Relaxed structures from a DFT study of atomic O adsorbed on Rh(111) precovered with 9.9 F per nm²

They can include metastable forms and reference structures, such as a clean host or a free molecule. Learned potentials proposed many of the starting structures, and made any amorphous part.

A slab (F10ORh64), relaxed in rev-vdW-DF2 with the first 32 atoms held:
75
Lattice="10.7803 0 0 -5.3901 9.336 0 0 0 22.5" pbc="T T F"
Rh 0 1.556 6
Rh 2.695 1.556 6
Rh 5.39 1.556 6
Rh 8.085 1.556 6
Rh -1.347 3.89 6
Rh 1.347 3.89 6
Rh 4.043 3.89 6
Rh 6.738 3.89 6
Rh -2.695 6.224 6
Rh 0 6.224 6
Rh 2.695 6.224 6
Rh 5.39 6.224 6
Rh -4.043 8.558 6
Rh -1.348 8.558 6
Rh 1.348 8.558 6
Rh 4.043 8.558 6
Rh 1.347 0.778 8.2
Rh 4.043 0.778 8.2
Rh 6.738 0.778 8.2
Rh 9.433 0.778 8.2
Rh 0 3.112 8.2
Rh 2.695 3.112 8.2
Rh 5.39 3.112 8.2
Rh 8.085 3.112 8.2
Rh -1.347 5.446 8.2
Rh 1.347 5.446 8.2
Rh 4.043 5.446 8.2
Rh 6.738 5.446 8.2
Rh -2.695 7.78 8.2
Rh 0 7.78 8.2
Rh 2.695 7.78 8.2
Rh 5.39 7.78 8.2
Rh 5.395 0.01 10.347
Rh 9.427 2.338 10.336
Rh -1.356 7.002 10.344
Rh 1.356 7.004 10.341
Rh 5.389 9.332 10.344
Rh 2.702 0.006 10.4
Rh 1.332 2.327 10.395
Rh 4.026 2.328 10.395
Rh 6.737 2.327 10.382
Rh 0 4.677 10.399
Rh 2.682 4.657 10.395
Rh 5.381 4.664 10.438
Rh 8.083 4.667 10.394
Rh 4.036 7.01 10.392
Rh 6.735 7.002 10.396
Rh 8.092 0.004 10.451
Rh -0.026 1.545 12.484
Rh 5.388 1.522 12.522
Rh 8.052 1.553 12.546
Rh -1.325 3.927 12.532
Rh -2.67 6.238 12.525
Rh -0.005 6.243 12.502
Rh 2.658 6.239 12.515
Rh -4.005 8.557 12.523
Rh -1.334 8.551 12.496
Rh 1.347 8.561 12.533
Rh 2.694 1.5 12.58
Rh 1.295 3.926 12.562
Rh 3.997 3.868 12.608
Rh 6.763 3.881 12.619
Rh 5.396 6.258 12.63
Rh 4.016 8.533 12.562
O 5.37 4.658 13.752
F 9.673 0.893 14.126
F 2.768 3.104 14.135
F 0.005 7.803 14.077
F 1.992 0.303 14.206
F 7.806 2.956 14.173
F -0.051 3.907 14.209
F 5.088 7.594 14.189
F 5.29 1.465 14.428
F 2.528 6.191 14.421
F -2.635 6.266 14.433

A slab (F10ORh64), relaxed in rev-vdW-DF2 with the first 32 atoms held:
75
Lattice="10.7803 0 0 -5.3901 9.336 0 0 0 22.5" pbc="T T F"
Rh 0 1.556 6
Rh 2.695 1.556 6
Rh 5.39 1.556 6
Rh 8.085 1.556 6
Rh -1.347 3.89 6
Rh 1.347 3.89 6
Rh 4.043 3.89 6
Rh 6.738 3.89 6
Rh -2.695 6.224 6
Rh 0 6.224 6
Rh 2.695 6.224 6
Rh 5.39 6.224 6
Rh -4.043 8.558 6
Rh -1.348 8.558 6
Rh 1.348 8.558 6
Rh 4.043 8.558 6
Rh 1.347 0.778 8.2
Rh 4.043 0.778 8.2
Rh 6.738 0.778 8.2
Rh 9.433 0.778 8.2
Rh 0 3.112 8.2
Rh 2.695 3.112 8.2
Rh 5.39 3.112 8.2
Rh 8.085 3.112 8.2
Rh -1.347 5.446 8.2
Rh 1.347 5.446 8.2
Rh 4.043 5.446 8.2
Rh 6.738 5.446 8.2
Rh -2.695 7.78 8.2
Rh 0 7.78 8.2
Rh 2.695 7.78 8.2
Rh 5.39 7.78 8.2
Rh 6.746 2.325 10.343
Rh 0.002 4.667 10.342
Rh 5.377 4.678 10.349
Rh -1.349 7.01 10.332
Rh 0.006 0.004 10.401
Rh 2.706 0.003 10.386
Rh 5.376 0.009 10.405
Rh -1.349 2.34 10.399
Rh 1.332 2.34 10.421
Rh 4.031 2.333 10.352
Rh 2.688 4.651 10.406
Rh 8.081 4.669 10.426
Rh 1.332 6.995 10.4
Rh 4.014 7.005 10.421
Rh 6.729 6.99 10.366
Rh 2.676 9.321 10.409
Rh 2.71 1.555 12.534
Rh 5.401 1.565 12.51
Rh 8.065 1.593 12.519
Rh -1.389 3.89 12.538
Rh 4.055 3.896 12.503
Rh 6.737 3.892 12.523
Rh -2.734 6.221 12.518
Rh -0.045 6.211 12.483
Rh 5.412 6.197 12.536
Rh -4.042 8.541 12.492
Rh 0.014 1.483 12.575
Rh 1.398 3.899 12.573
Rh -1.321 8.598 12.551
Rh 2.702 6.166 12.656
Rh 1.292 8.599 12.663
Rh 4.1 8.571 12.654
O 2.703 7.785 13.753
F -0.013 3.072 14.044
F 5.39 3.152 14.071
F -1.16 5.553 14.119
F -2.897 7.788 14.089
F 10.387 0.239 14.25
F 2.071 4.998 14.261
F -0.059 8.608 14.266
F 2.751 1.596 14.44
F 7.921 1.661 14.423
F 5.367 6.154 14.447

A slab (F10ORh64), relaxed in rev-vdW-DF2 with the first 32 atoms held:
75
Lattice="10.7803 0 0 -5.3901 9.336 0 0 0 22.5" pbc="T T F"
Rh 0 1.556 6
Rh 2.695 1.556 6
Rh 5.39 1.556 6
Rh 8.085 1.556 6
Rh -1.347 3.89 6
Rh 1.347 3.89 6
Rh 4.043 3.89 6
Rh 6.738 3.89 6
Rh -2.695 6.224 6
Rh 0 6.224 6
Rh 2.695 6.224 6
Rh 5.39 6.224 6
Rh -4.043 8.558 6
Rh -1.348 8.558 6
Rh 1.348 8.558 6
Rh 4.043 8.558 6
Rh 1.347 0.778 8.2
Rh 4.043 0.778 8.2
Rh 6.738 0.778 8.2
Rh 9.433 0.778 8.2
Rh 0 3.112 8.2
Rh 2.695 3.112 8.2
Rh 5.39 3.112 8.2
Rh 8.085 3.112 8.2
Rh -1.347 5.446 8.2
Rh 1.347 5.446 8.2
Rh 4.043 5.446 8.2
Rh 6.738 5.446 8.2
Rh -2.695 7.78 8.2
Rh 0 7.78 8.2
Rh 2.695 7.78 8.2
Rh 5.39 7.78 8.2
Rh 6.722 2.339 10.348
Rh 8.079 0.015 10.384
Rh -1.347 2.344 10.36
Rh 1.349 2.325 10.386
Rh 4.043 2.322 10.369
Rh -2.694 4.669 10.377
Rh -0.004 4.682 10.391
Rh 2.688 4.666 10.38
Rh 5.382 4.666 10.444
Rh -1.359 7.01 10.362
Rh 1.35 7.01 10.364
Rh 4.041 6.997 10.378
Rh 6.74 6.994 10.37
Rh -0.002 9.328 10.389
Rh 5.388 9.332 10.39
Rh -2.7 9.334 10.458
Rh -0.027 1.555 12.515
Rh 5.412 1.563 12.514
Rh 8.071 1.585 12.506
Rh -1.315 3.927 12.545
Rh 1.315 3.926 12.527
Rh 4.046 3.895 12.545
Rh 6.72 3.892 12.533
Rh -2.701 6.191 12.516
Rh 0.005 6.24 12.51
Rh 2.709 6.202 12.523
Rh 1.391 8.588 12.547
Rh 4 8.592 12.526
Rh 2.697 1.595 12.643
Rh 5.388 6.194 12.551
Rh -4.106 8.526 12.644
Rh -1.314 8.534 12.624
O -2.708 9.324 13.752
F 7.862 3.039 14.099
F -0.149 7.594 14.147
F 3.06 3.031 14.177
F 0.061 4.198 14.186
F 5.624 7.475 14.18
F 2.751 8.862 14.188
F -0.084 1.415 14.412
F 5.446 1.437 14.418
F -2.642 6.139 14.421
F 2.628 6.084 14.421

A slab (F10ORh64), relaxed in rev-vdW-DF2 with the first 32 atoms held:
75
Lattice="10.7803 0 0 -5.3901 9.336 0 0 0 22.5" pbc="T T F"
Rh 0 1.556 6
Rh 2.695 1.556 6
Rh 5.39 1.556 6
Rh 8.085 1.556 6
Rh -1.347 3.89 6
Rh 1.347 3.89 6
Rh 4.043 3.89 6
Rh 6.738 3.89 6
Rh -2.695 6.224 6
Rh 0 6.224 6
Rh 2.695 6.224 6
Rh 5.39 6.224 6
Rh -4.043 8.558 6
Rh -1.348 8.558 6
Rh 1.348 8.558 6
Rh 4.043 8.558 6
Rh 1.347 0.778 8.2
Rh 4.043 0.778 8.2
Rh 6.738 0.778 8.2
Rh 9.433 0.778 8.2
Rh 0 3.112 8.2
Rh 2.695 3.112 8.2
Rh 5.39 3.112 8.2
Rh 8.085 3.112 8.2
Rh -1.347 5.446 8.2
Rh 1.347 5.446 8.2
Rh 4.043 5.446 8.2
Rh 6.738 5.446 8.2
Rh -2.695 7.78 8.2
Rh 0 7.78 8.2
Rh 2.695 7.78 8.2
Rh 5.39 7.78 8.2
Rh 5.395 0.011 10.348
Rh 9.427 2.339 10.336
Rh -1.356 7.003 10.344
Rh 1.356 7.005 10.341
Rh 5.39 9.333 10.344
Rh 2.702 0.006 10.401
Rh 1.333 2.327 10.394
Rh 4.027 2.328 10.396
Rh 6.738 2.327 10.382
Rh -0.001 4.677 10.399
Rh 2.683 4.657 10.394
Rh 5.383 4.664 10.438
Rh 8.083 4.667 10.394
Rh 4.036 7.01 10.391
Rh 6.736 7.003 10.396
Rh 8.093 0.005 10.45
Rh -0.024 1.545 12.484
Rh 5.391 1.522 12.522
Rh 8.054 1.553 12.545
Rh -1.323 3.927 12.534
Rh -2.669 6.238 12.525
Rh -0.003 6.243 12.501
Rh 2.659 6.239 12.515
Rh -4.005 8.558 12.524
Rh -1.333 8.551 12.497
Rh 1.348 8.562 12.533
Rh 2.695 1.5 12.582
Rh 1.297 3.926 12.559
Rh 3.998 3.868 12.608
Rh 6.763 3.882 12.618
Rh 5.397 6.257 12.629
Rh 4.018 8.534 12.561
O 5.371 4.658 13.753
F 9.673 0.897 14.126
F 2.782 3.093 14.138
F 0.007 7.803 14.076
F 1.995 0.299 14.207
F 7.823 2.969 14.168
F -0.039 3.909 14.209
F 5.093 7.596 14.187
F 5.305 1.464 14.429
F 2.53 6.191 14.421
F -2.635 6.266 14.433
